DFT results

crystal; system; functional; remark; ΔBE(Zn 2p) relative to the Zn mean in the defect-free film [eV]
low-density a-InGaZnO4 model with ρ = 5.53 g·cm⁻³; "Zn atom (with a share of the trapped electrons; neighbours O at 2.00, 2.07 and 2.21 Å; nearest metal Zn at 2.49 Å; 4.1 Å from the defect) at interstitial H (charge -1; as a hydroxyl; nearest metals Ga at 2.4 Å, Zn at 2.5 Å, Zn at 2.5 Å, Zn at 2.9 Å and Ga at 3.1 Å)"; LAK ΔSCF on r2SCAN geometries; "not checked against measurements; a learned potential made the glass; it may ionize in a larger cell; metals trap two of the electrons, and in HSE06 such forms are almost never as stable as charge +1; includes a lasting rearrangement of the glass; without the cell's charged background, about 0.2 eV higher per unit of positive charge"; -0.07